DFT results

An O atom (bonded to 3 Ga; 2.90 Å from the defect) at an O vacancy holding one H (charge +1; as H on metal; the missing O was bonded to 4 Ga; nearest metals Ga at 1.9 Å, Ga at 2.2 Å, Ga at 2.3 Å, Ga at 2.5 Å and Ga at 3.3 Å) in amorphous In-Ga oxide (In:Ga = 1:5) was studied in DFT (r2SCAN) (remark: not checked against measurements; a learned potential made the glass; without the cell's charged background, about 0.2 eV higher per unit of positive charge; with the core hole its sign may differ), where its O 1s XPS binding energy shift (initial-state approximation) referenced to the mean of all O sites in the defect-free film equals 0.19 eV and its initial-state oxygen 1s core-electron binding energy minus that of the same atom without the defect equals 0.42 eV.
Within DFT (r2SCAN), an O atom (bonded to 4 Zn; 2.77 Å from the defect) at an O vacancy holding one H (charge +1; as H on metal; the missing O was bonded to 4 Zn; nearest metals Zn at 1.9 Å, Zn at 2.0 Å, Zn at 2.0 Å, Zn at 2.4 Å and Zn at 3.1 Å) in amorphous Ga-Zn oxide (Ga:Zn = 1:5) (remark: not checked against measurements; a learned potential made the glass; without the cell's charged background, about 0.2 eV higher per unit of positive charge; with the core hole its sign may differ) is found to have an O 1s XPS binding energy shift (initial-state approximation) referenced to the mean of all O sites in the defect-free film of 0.06 eV and an initial-state oxygen 1s core-electron binding energy minus that of the same atom without the defect of 0.20 eV.
Within DFT (r2SCAN), an O atom (bonded to 1 In and 2 Ga; 3.55 Å from the defect) at an O vacancy (charge +2; the missing O was bonded to 3 In and 1 Ga; nearest metals In at 2.4 Å, In at 2.5 Å, Ga at 2.7 Å, In at 2.7 Å and Ga at 3.2 Å) in non-crystalline In-Ga oxide of metal composition In:Ga = 1:1 (remark: not checked against measurements; a learned potential made the glass; the structure isn't a minimum in HSE06; without the cell's charged background, about 0.2 eV higher per unit of positive charge; with the core hole its sign may differ) is found to have an O 1s XPS binding energy shift (initial-state approximation) referenced to the mean of all O sites in the defect-free film of 0.25 eV and an initial-state oxygen 1s core-electron binding energy minus that of the same atom without the defect of 0.10 eV.
An O atom (bonded to 2 Ga and 1 Zn; 3.39 Å from the defect) at interstitial H (charge -1; as H on metal; nearest metals Ga at 1.6 Å, Zn at 2.5 Å, Zn at 3.0 Å, Zn at 3.1 Å and Zn at 3.2 Å) in non-crystalline Ga-Zn oxide of metal composition Ga:Zn = 2:1 was studied in DFT (r2SCAN) (remark: not checked against measurements; a learned potential made the glass; usually not the lowest form at this charge; without the cell's charged background, about 0.2 eV higher per unit of positive charge; with the core hole its sign may differ), where its O 1s XPS binding energy shift (initial-state approximation) referenced to the mean of all O sites in the defect-free film equals -0.25 eV and its initial-state oxygen 1s core-electron binding energy minus that of the same atom without the defect equals -0.03 eV.
An O atom (bonded to 2 In and 1 Zn; to 2 In and 2 Zn without the defect; 2.88 Å from the defect) at an O vacancy (charge +2; the missing O was bonded to 3 In; nearest metals In at 2.0 Å, In at 2.3 Å, Zn at 3.3 Å, In at 3.3 Å and In at 3.6 Å) in non-crystalline In-Zn oxide of metal composition In:Zn = 2:1 was studied in DFT (r2SCAN) (remark: not checked against measurements; a learned potential made the glass; the structure isn't a minimum in HSE06; includes a lasting rearrangement of the glass; without the cell's charged background, about 0.2 eV higher per unit of positive charge; with the core hole its sign may differ), where its O 1s XPS binding energy shift (initial-state approximation) referenced to the mean of all O sites in the defect-free film equals -0.36 eV and its initial-state oxygen 1s core-electron binding energy minus that of the same atom without the defect equals -0.23 eV.
An O atom (bonded to 1 In and 3 Zn; 3.04 Å from the defect) at an O vacancy holding one H (charge -1; as H on metal; the missing O was bonded to 1 In and 3 Zn; nearest metals Zn at 2.2 Å, Zn at 2.2 Å, Zn at 2.2 Å, In at 2.3 Å and Zn at 2.7 Å) in non-crystalline In-Zn oxide of metal composition In:Zn = 1:1 was studied in DFT (r2SCAN) (remark: not checked against measurements; a learned potential made the glass; it may ionize in a larger cell; metals trap two of the electrons, and in HSE06 such forms are almost never as stable as charge +1; without the cell's charged background, about 0.2 eV higher per unit of positive charge; with the core hole its sign may differ), where its O 1s XPS binding energy shift (initial-state approximation) referenced to the mean of all O sites in the defect-free film equals 0.14 eV and its initial-state oxygen 1s core-electron binding energy minus that of the same atom without the defect equals 0.32 eV.
Within DFT (r2SCAN), an O atom (bonded to 2 In and 1 Ga; 2.75 Å from the defect) at an O vacancy with one H 2.4 Å away (charge -1; as H on metal; the missing O was bonded to 1 In, 1 Ga and 2 Zn; the metals nearest to the vacant site are In at 1.7 Å, In at 1.9 Å, Ga at 2.5 Å, In at 2.5 Å and In at 3.4 Å) in amorphous In-Ga-Zn oxide (In:Ga:Zn = 3:2:1) (remark: not checked against measurements; a learned potential made the glass; it may ionize in a larger cell; metals trap two of the electrons, and in HSE06 such forms are almost never as stable as charge +1; without the cell's charged background, about 0.2 eV higher per unit of positive charge; with the core hole its sign may differ) is found to have an O 1s XPS binding energy shift (initial-state approximation) referenced to the mean of all O sites in the defect-free film of 0.30 eV and an initial-state oxygen 1s core-electron binding energy minus that of the same atom without the defect of -0.03 eV.
Within DFT (r2SCAN), an O atom (bonded to 4 Zn; 3.96 Å from the defect) at interstitial H (charge -1; as a hydroxyl; nearest metals Zn at 2.4 Å, Zn at 2.5 Å, Zn at 2.5 Å, Ga at 2.5 Å and Zn at 2.9 Å) in amorphous multicomponent oxide with In, Ga and Zn cations in a mole ratio of 1:1:2 (remark: not checked against measurements; a learned potential made the glass; it may ionize in a larger cell; metals trap two of the electrons, and in HSE06 such forms are almost never as stable as charge +1; without the cell's charged background, about 0.2 eV higher per unit of positive charge; with the core hole its sign may differ) is found to have an O 1s XPS binding energy shift (initial-state approximation) referenced to the mean of all O sites in the defect-free film of -0.03 eV and an initial-state oxygen 1s core-electron binding energy minus that of the same atom without the defect of 0.20 eV.
Within DFT (r2SCAN), an O atom (bonded to 4 Zn; 2.60 Å from the defect) at interstitial H (charge -1; as H on metal; nearest metals Zn at 1.7 Å, Zn at 1.7 Å, Zn at 1.7 Å, Zn at 3.3 Å and Zn at 3.4 Å) in non-crystalline In-Zn oxide of metal composition In:Zn = 1:5 (remark: not checked against measurements; a learned potential made the glass; usually not the lowest form at this charge; without the cell's charged background, about 0.2 eV higher per unit of positive charge; with the core hole its sign may differ) is found to have an O 1s XPS binding energy shift (initial-state approximation) referenced to the mean of all O sites in the defect-free film of 0.02 eV and an initial-state oxygen 1s core-electron binding energy minus that of the same atom without the defect of 0.05 eV.
Within DFT (r2SCAN), an O atom (bonded to 1 In and 2 Ga; to 2 In and 1 Ga without the defect; 3.35 Å from the defect) at interstitial H (charge -1; as a hydroxyl; nearest metals Ga at 2.5 Å, In at 2.7 Å, Ga at 3.1 Å, In at 3.2 Å and Ga at 3.2 Å) in non-crystalline In-Ga oxide of metal composition In:Ga = 1:2 (remark: not checked against measurements; a learned potential made the glass; the structure isn't a minimum in HSE06; metals trap two of the electrons, and in HSE06 such forms are almost never as stable as charge +1; includes a lasting rearrangement of the glass; without the cell's charged background, about 0.2 eV higher per unit of positive charge; with the core hole its sign may differ) is found to have an O 1s XPS binding energy shift (initial-state approximation) referenced to the mean of all O sites in the defect-free film of -0.53 eV and an initial-state oxygen 1s core-electron binding energy minus that of the same atom without the defect of -0.02 eV.
An O atom (bonded to 2 Ga and 1 Zn; 3.24 Å from the defect) at an O vacancy holding one H (charge -1; as H on metal; the missing O was bonded to 2 Ga and 1 Zn; nearest metals Ga at 1.4 Å, Ga at 2.1 Å, Zn at 2.6 Å, Ga at 2.9 Å and Ga at 3.1 Å) in amorphous multicomponent oxide with In, Ga and Zn cations in a mole ratio of 1:2:1 was studied in DFT (r2SCAN) (remark: not checked against measurements; a learned potential made the glass; it may ionize in a larger cell; metals trap two of the electrons, and in HSE06 such forms are almost never as stable as charge +1; without the cell's charged background, about 0.2 eV higher per unit of positive charge; with the core hole its sign may differ), where its O 1s XPS binding energy shift (initial-state approximation) referenced to the mean of all O sites in the defect-free film equals -0.07 eV and its initial-state oxygen 1s core-electron binding energy minus that of the same atom without the defect equals 0.05 eV.
Within DFT (r2SCAN), an O atom (bonded to 2 In and 2 Zn; 2.90 Å from the defect) at interstitial H (charge +1; as a hydroxyl; nearest metals Zn at 2.2 Å, In at 2.5 Å, Zn at 2.5 Å, In at 2.5 Å and In at 2.6 Å) in amorphous multicomponent oxide with In, Ga and Zn cations in a mole ratio of 5:1:6 (remark: not checked against measurements; a learned potential made the glass; without the cell's charged background, about 0.2 eV higher per unit of positive charge; with the core hole its sign may differ) is found to have an O 1s XPS binding energy shift (initial-state approximation) referenced to the mean of all O sites in the defect-free film of -0.08 eV and an initial-state oxygen 1s core-electron binding energy minus that of the same atom without the defect of 0.20 eV.